Computed values

HSE06 (partly with r2SCAN force constants) + T-matrix and Boltzmann transport run on 3C-carborundum (F-43m, no. 216), scandium-for-silicon substitution (Sc_Si), charge -1, no free-carrier scattering, 1e20 defects/cm³, 300 K, relaxation-time approximation (remark: the same calculation in r2SCAN missed its lab check on dopants that give free carriers; the defect's scattering is probably a little low; may not be converged in the phonon mesh; from a small supercell, whose images affect the defect strongly) finished: phonon frequency (below which 50% of the heat is carried) = 2.8 THz, phonon mean free path (below which 50% of the heat is carried) = 1100 nm